Computed values

isolated Li⁰–Mo⁰ atom pair, lowest potential curve found, separated-atom asymptote set to zero by scalar-relativistic LDA (remark: not checked against measurements) → E$_{int}$ at R = 1.4 Å 4.713 eV, E$_{int}$ at R = 1.5 Å 3.499 eV, E$_{int}$ at R = 1.6 Å 2.496 eV, E$_{int}$ at R = 1.8 Å 0.811 eV, E$_{int}$ at R = 2 Å -0.293 eV, E$_{int}$ at R = 2.2 Å -0.914 eV
amorphous In-Ga-Zn-O (In:Ga:Zn = 1:4:1), O atom (bonded to 1 In and 2 Ga; 2.59 Å from the defect) at an O vacancy holding one H (charge +1; as H on metal; the missing O was bonded to 3 Ga; nearest metals Ga at 1.8 Å, Ga at 2.3 Å, Ga at 2.8 Å, Ga at 3.0 Å and Ga at 3.1 Å) by DFT (r2SCAN) (remark: such values missed their lab check; a learned potential made the glass) → C_Q(¹⁷O) 6.48 MHz, η$_{Q}$ 0.61
the transition state of the gas-phase ligand exchange TiF4 + Al(C2H5)3 → Ti(C2H5)F3 + Al(C2H5)2F, singlet path, step 2 of 2 by ωB97X-D3(BJ) → magnitude of ν$_{imag}$ 53 cm^-1, Hirshfeld charge of the first reactant fragment -0.29 e
alpha-Al$_{2}$O$_{3}$, $\mathrm{C_{O}}$ center, charge -1, spin 1/2, about C2 symmetry, nucleus: Al with 6 O at 1.86 to 1.96 Å, 4.67 Å from the atom with the most spin, mean of 2 alike by DD-PBE0 on HSE06 geometries → quadrupole coupling constant C$_{Q}$(²⁷Al) 1.71 MHz, atomic spin population (Voronoi partitioning) 0.003 electrons
clean Cu(111), reaction HfCp(NMe2)3 → Hf(C5H5)(NMe2)2* + NMe2* (HfCp(NMe2)3 = (cyclopentadienyl)tris(dimethylamido)hafnium) at a full inhibitor layer of ethanol (bound by EtOH → C2H5O* + ½ H2; 4.7 per nm²), less one molecule per cell,, 1.48 nm² surface unit cell, gas-phase pressure of 10 Pa by transition-state theory on r2SCAN+rVV10 (remark: not checked against measurements; a product has no bond to the surface, and might desorb; an unconfirmed saddle; includes a rearrangement of the surface; the inhibitors move aside, over an unknown barrier; the product can fall back, so it assumes a further step that takes 1 s; with estimated vibrations) → log₁₀ of the net reaction rate per surface site (s⁻¹) at 150 °C, side reactions ignored -6.4, log₁₀ of the net reaction rate per surface site (s⁻¹) at 250 °C, side reactions ignored -8.5, log₁₀ of the net reaction rate per surface site (s⁻¹) at 350 °C, side reactions ignored -9.9
aqueous reaction of water with the ZrO$_{2}$ model cluster Zr(OH)$_{3}$-OZr(OH)$_{3}$ that breaks the Zr–O bond, model with 3 extra explicit waters, bond hydrolysis in pure water by PBE0-D3(BJ)/SMD//B3LYP-D4 (remark: this method missed its lab check; the change with temperature is unreliable; the metal has fewer neighbors than in many solids, so may react far more easily than its film; the metal may hold too few waters; ωB97M-V's barriers on metals are below measured ones; forms with a further bridge, which can be much lower, were left out) → log10 k (Eyring, per bond, k in s⁻¹, 80 °C, pure water) 6.2, log10 k (Eyring, per bond, k in s⁻¹, 160 °C, pure water) 7.2
otherwise H-terminated Si(110), band of the Si-H stretch of SiH bonded to three Si (2 modes per cell) at the reacting site before the step SiH2Cl2(g) → SiH2Cl* + Cl* (at two bonded surface atoms (bare Ge and bare Ge)), simulation cell of 1.3 nm² by r2SCAN+rVV10 → d$_{avg}$ of the bonds involved in the stretching mode 1.496 Å, bond-parallel Cartesian force constant k$_{∥}$ between the two bonded atoms 15.7 eV/Å²
amorphous In-Ga-Zn-O (In:Ga:Zn = 4:2:3), Zn atom (neighbours O at 1.96, 1.96 and 1.98 Å; H at 1.65 Å; nearest metal Ga at 3.03 Å; 1.65 Å from the defect) at an O vacancy holding one H (charge -1; as H on metal; the missing O was bonded to 1 In, 1 Ga and 1 Zn; nearest metals Ga at 1.4 Å, In at 1.8 Å, Zn at 2.2 Å, In at 3.2 Å and Zn at 3.3 Å) by r2SCAN ΔSCF (remark: not checked against measurements; a learned potential made the glass; it may ionize in a larger cell; metals trap two of the electrons, and in HSE06 such forms are almost never as stable as charge +1; without the cell's charged background, about 0.2 eV higher per unit of positive charge) → E$_{B}$(Zn 2p) − ⟨E$_{B}$(Zn 2p, defect-free film)⟩ -0.19 eV
amorphous HfO2 with 6.7 F per nm² by PBEsol ΔSCF on r2SCAN+rVV10 geometries (remark: its lab check passed, but had no case like this; one small patch, and a learned potential made the glass; the surface is metastable, as it has a lower form) → oxygen 1s ionisation energy (interior line, approx. 7 Å below the surface, relative to vacuum, calibrated against a single measured line) 535.78 eV
GaF$_{3}$(01-12) at its fivefold site, reaction Ga(hfac)2* + F* → Ga vacancy + GaF(hfac)2(g) at a top Ga atom (originally bonded to 5 F), cell area 2.01 nm² by rev-vdW-DF2//r2SCAN+rVV10 (remark: not checked against measurements; a state may be metastable) → etch product desorption energy 2.67 eV
wurtzite AlN, $\mathrm{S_{N}}$ center, defect charge of +1 by DFT (r2SCAN) → S off-site displacement Δr 0.06 Å
NiAl (Pm-3m, no. 221), vacancy-assisted germanium migration, replacing aluminum, with an aluminum-site vacancy as its partner by RPBE on r2SCAN geometries (remark: the same calculation in r2SCAN missed its lab check; an upper bound) → activation energy of diffusion at a fixed vacancy concentration 1.53 eV
gas-phase reaction between HfI$_{4}$ and SiH$_{3}$ yielding HfI$_{3}$ and SiH$_{3}$I by abstraction by transition-state theory with Eckart tunneling on ωB97M-V//ωB97X-D3(BJ) (remark: not checked against measurements; a lower saddle may exist; strong spin-orbit coupling is left out) → log10 per-collision reaction probability (HPL, 100 °C) -9.8, log10 per-collision reaction probability (HPL, 200 °C) -8.7, log10 per-collision reaction probability (HPL, 300 °C) -8.0, log10 per-collision reaction probability (HPL, 400 °C) -7.5
Pca2_1 Hf$_{0.5}$Zr$_{0.5}$O$_{2}$:(Y,Ti) with 6.25% Y and 3.12% Ti on the cation sublattice and 1.56% charge-compensating V_O on the O sublattice, stress-free, one Zr$_{15}$Hf$_{14}$Y$_{2}$TiO$_{63}$ SQS, homogeneous ferroelectric reversal along the tetragonal-mediated path by DFT (r2SCAN) (remark: not checked against measurements) → ΔE$_{sw}$ (switching barrier) 34.3 meV per formula unit, total energy change on polarization reversal with the dopant configuration frozen 2.9 meV per formula unit, c-axis spontaneous polarization, half the polarization change on switching 46.8 μC/cm²
the gas-phase dissociative electron attachment e⁻ + EtPO3H2 → CH3CH2PO2OH + H⁻, parent molecule: ethylphosphonic acid by PBE0-D3(BJ)//ωB97X-D3(BJ) (remark: not checked against measurements) → 0 K thermochemical threshold energy 4.01 eV
Cl⁺ fragment ion production via e⁻ + TiClBr$_{2}$ → TiBr$_{2}$ + Cl⁺ + 2e⁻ in the gas phase by B2GP-PLYP-D3(BJ)//ωB97X-D3(BJ) (remark: not checked against measurements) → 0 K thermochemical threshold energy 17.33 eV
Li$_{2}$Ni$_{12}$P$_{7}$ (P-6, no. 174), geometry optimized at the r²SCAN level by HSE06 + Boltzmann transport with a constant mean free path (remark: the same calculation in r2SCAN missed its lab check; a component's sign depends on the scattering that is assumed; so anisotropic that a polycrystal's value can lie far from the mean) → ordinary R$_{H}$ at 295 K (H ∥ a, low-field limit, negative if electron-like) 3.37 ×10⁻¹⁰ m³/C, low-field ordinary Hall coeff. (295 K, B ∥ c, n-type negative) 0.342 ×10⁻¹⁰ m³/C, ordinary R$_{H}$ at 295 K (low-field limit, directional average, negative if electron-like) 2.36 ×10⁻¹⁰ m³/C
breakup of surface-bound SiBrCl$_{2}$ into surface-bound SiCl$_{2}$ and Br fragments on (021)-oriented, Si-terminated C49 TiSi$_{2}$ (crystal axes chosen so that a < c < b) by harmonic transition-state theory on optB88-vdW//rev-vdW-DF2 (remark: the same calculation in rev-vdW-DF2 missed its lab check on barriers) → log10(k$_{f}$/s⁻¹) at 200 °C 7.6, log10(k$_{f}$/s⁻¹) at 300 °C 8.6, log10(k$_{f}$/s⁻¹) at 400 °C 9.3, log10 of the backward rate constant in site⁻¹ s⁻¹ at 300 °C and unit coverages 3.3
(11-24) twin boundary of MoP in its WC-type structure by DFT (r2SCAN) (remark: not checked against measurements) → reversible work of separation into plain, relaxed crystal faces 3.48 J m⁻², ideal work of cleavage of the bulk crystal on the GB planes 5.31 J m⁻²
aqueous conversion of [NbO(NO3)(OH)2(H2O)2] (distorted octahedral, singlet, ligand bound by 1 O) to [NbO(NO3)(OH)2(H2O)2] (pentagonal bipyramidal, singlet, ligand bound by 2 O), ligand, in any protonation state: nitrate by LC-ωPBE-D3(BJ)/SMD//B3LYP-D4 with no outer waters (remark: not checked against measurements) → Gibbs energy change under standard-state conditions at 25 °C 18.1 kJ/mol
one Sb atom on free-standing monolayer h-BN with a 21.8° tilt boundary of pentagons and heptagons, with B-B bonds by r2SCAN+rVV10 (remark: this method missed its lab check) → adsorption energy at the most stable site, relative to the isolated atom (positive = bound) 0.38 eV, saddle-point energy for passing through, measured from the free-atom limit 5.78 eV, energy at the most stable site relative to bulk Sb 2.41 eV, saddle-point energy for Sb permeation through the sheet, relative to bulk Sb 8.57 eV, energy of the most strongly bound site measured from the adatom state on the pristine sheet -0.22 eV, E$_{TS}$ for penetration vs. adatom on the pristine sheet 5.94 eV
hcp Ru(11-20) with 7.5 N atoms per nm², deposited at random and annealed, mean of 2 samples, 80 Å² surface cell by r2SCAN + Boltzmann transport (remark: this method missed its lab check) → 1 − p, with p the Fuchs specularity parameter (0 for specular reflection) 0.808, (ρ$_{film}$ − ρ$_{0}$)·t/2 for a thick film with two identical surfaces, averaged over current directions 6.22 μΩ cm nm, surface-scattering contribution to the resistivity–thickness product per surface, thick-film limit, current along [0001] 3.52 μΩ cm nm, surface-scattering contribution to the resistivity–thickness product per surface, thick-film limit, current along [1-100] 8.92 μΩ cm nm
polar orthorhombic (Pca21) HfO2 with Al on 6.25% of the cation sites and Nb on 6.25% of the cation sites, (001) film at -2% biaxial strain, one quasi-random Hf28Al2Nb2O64 cell by DFT (PBEsol) (remark: not checked against measurements) → mean static dielectric constant at fixed strain 21.7, out-of-plane static dielectric constant at fixed strain 22.6, one third of the trace of the optical dielectric tensor 5.21, κ along the long axis a (static, fixed strain) 19.3, b-axis static k value at fixed strain 23.2, static relative permittivity ε$_{r}$ along the polar c-axis at constant strain 22.6
amorphous In-Ga-Zn-O (In:Ga:Zn = 10:1:1), In atom (with a share of the trapped electrons; neighbours O at 2.13, 2.15, 2.18 and 2.59 Å; nearest metal In at 2.91 Å; 4.44 Å from the defect) at interstitial H (charge -1; as a hydroxyl; nearest metals Ga at 2.4 Å, In at 2.4 Å, Zn at 2.6 Å, In at 2.8 Å and In at 3.1 Å) by HSE06 on r2SCAN geometries (remark: such values missed their lab check, which had only other elements; a learned potential made the glass; metals trap two of the electrons, and in HSE06 such forms are almost never as stable as charge +1; includes a lasting rearrangement of the glass) → nuclear quadrupole interaction constant C_Q(¹¹⁵In) -266 MHz, η$_{Q}$ 0.35
gas-phase ion-pair formation e⁻ + IrCp(CO)2 → IrCp(CO)⁻ + CO⁺ + e⁻ by B2GP-PLYP-D3(BJ)//ωB97X-D3(BJ) (remark: not checked against measurements) → 0 K thermochemical threshold energy 15.45 eV
*SiF$_{4}$ → *SiF$_{3}$ + *F over Mo(111) by r2SCAN+rVV10//rev-vdW-DF2 (remark: the same calculation in rev-vdW-DF2 missed its lab check; DFT didn't follow the whole path) → E$_{TS}$ − E$_{IS}$, with the adsorbed reactant as initial state 0.07 eV, transition-state energy referenced to the vapor-phase reactant -0.42 eV
Ti–O bond-breaking reaction of Ti(OH)$_{3}$-OTi(OH)$_{3}$ (TiO$_{2}$ cluster model) in water with NH$_{2}$OH as the O-nucleophile, microsolvated by 3 additional H2O, c(etchant) = 1 mol/L, direct path without an adduct by ωB97M-V/SMD//B3LYP-D4 (remark: this method missed its lab check; the change with temperature is unreliable; rough, as its top isn't a saddle; a lower path may exist; the metal has fewer neighbors than in many solids, so may react far more easily than its film; the metal may hold too few waters; ωB97M-V's barriers on metals are below measured ones; forms with a further bridge, which can be much lower, were left out) → free energy of activation ΔG$_{act}$ (80 °C, max. rise from reactants or any prior minimum, even off-path) 54.1 kJ/mol, common logarithm of the transition-state theory (TST) rate per bond per second in 1 molar etchant at 80 °C 4.9
glassy In$_{2}$O$_{3}$, O atom (neighbours In at 2.03 Å (which has 5 O), In at 2.19 Å (6 O), In at 2.21 Å (6 O), In at 2.22 Å (5 O); 2.58 Å from the defect) at an O vacancy (charge +2; the missing O was bonded to 4 In; nearest metals In at 1.9 Å, In at 2.3 Å, In at 2.6 Å, In at 2.8 Å and In at 3.0 Å) by DFT (r2SCAN) (remark: not checked against measurements; a learned potential made the glass; without the cell's charged background, about 0.2 eV higher per unit of positive charge; with the core hole its sign may differ) → O 1s BE shift (initial state only) vs. mean O BE of the defect-free film 0.72 eV, change in the atom's initial-state O 1s binding energy on introducing the defect 0.75 eV
*CH$_{3}$N(C)CH$_{2}$CNCH$_{3}$ → *CH$_{3}$N(C)CH$_{2}$CNCH$_{2}$ + *H over Ni(111) by rev-vdW-DF2 (remark: this method missed its lab check) → E$_{TS}$ − E$_{IS}$, with the adsorbed reactant as initial state 1.16 eV
the aqueous cleavage of the Si-Ge bond of SiH2(OH)-Ge(GeH3)3 (a cluster model of SiGe) by F⁻, 3 further explicit waters, etchant at 1 mol/L, associative path by ωB97M-V/SMD//B3LYP-D4 (remark: this method missed its lab check) → complexation free energy at 25 °C (reactant complex minus separated reactants) 23.9 kJ/mol, Gibbs free energy of the first transition state (Si-F bond formation) relative to the separated reactants at 25 °C 47.7 kJ/mol, ΔG for forming the first intermediate, an adduct, from the separate reactants at 25 °C 22.4 kJ/mol, ΔG$_{TS2}$ relative to the free reactants (Si-Ge breaking, T = 25 °C) 23.1 kJ/mol, Gibbs free energy of the second intermediate (bond cleaved, new group on the central atom) relative to the separated reactants at 25 °C 3.0 kJ/mol, TS3 free energy referenced to the free reactants (H transfer, 25 °C) 22.6 kJ/mol
α-In$_{2}$Se$_{3}$ vdW bilayer stacked AbBcA BaCcB with fourfold coordination in the two outer cation planes, at 0.5 GPa vertical pressure, sites listed from the bottom up, capitals for anions by optB86b-vdW (remark: not checked against measurements; a layer's own planes slip at some shifts, so it may keep its form only by symmetry) → potential step (top vacuum minus bottom vacuum) 36.0 mV, interlayer C-mode frequency (rigid-layer approximation) 14.5 cm^-1, layer-breathing phonon frequency with the layers treated as rigid 24.9 cm^-1, difference in mean electrostatic potential at the atomic sites (upper layer minus lower) 36.3 mV
reaction Ru(Me-amd)2(CO)* → Ru(Me-amd)2* + CO* on Ru/Si-terminated CsCl-type RuSi(110), Me-amd: N,N'-dimethylacetamidinate by harmonic transition-state theory on r2SCAN+rVV10//rev-vdW-DF2 (remark: the same calculation in rev-vdW-DF2 missed its lab check on barriers) → log10(k$_{f}$/s⁻¹) at 200 °C -0.3, log10(k$_{f}$/s⁻¹) at 300 °C 2.1, log10(k$_{f}$/s⁻¹) at 400 °C 3.8, log10 of the backward rate constant in site⁻¹ s⁻¹ at 300 °C and unit coverages -1.7